{"compound": "wurtzite GaN", "space_group": "P63mc", "system": "interstitial H, charge +1, atom: Ga with 4 N at 1.88 to 2.43 Å and 1 H at 1.91 Å, 1.9 Å from the defect", "method": "PBEsol ΔSCF on r2SCAN geometries", "remark": "such values missed their lab check, which had only other elements", "Ga 2p core-level shift relative to the perfect crystal [eV]": 1.15}
{"compound": "a-HfO₂ with OH coverage of 6.7 nm⁻²", "system": "N atom (in C8H25N4Sn; bonded to 2 C and Sn; accepting an H bond from O) of reacted Sn(NMe2)4 (turned into C8H25N4Sn (with H from the slab, on Hf and O)), at a coverage of 0.84/nm²", "method": "PBEsol ΔSCF on r2SCAN+rVV10 geometries", "remark": "its lab check passed, but had no case like this; one small patch, and a learned potential made the glass; other products may be lower", "N 1s core ionization energy (relative to the vacuum level of the surface with no adsorbate, calibrated using one experimental peak) [eV]": 402.93}